{"compound": "Sn3C2Ge", "space_group": "Imm2", "method": "MACE-MPA-0 (machine-learned potential)", "θ_D from elastic constants [K]": 290.3}
{"compound": "IrRbS2", "space_group": "R3m", "method": "DFT-PBEsol", "θ_D from elastic constants [K]": 295.2}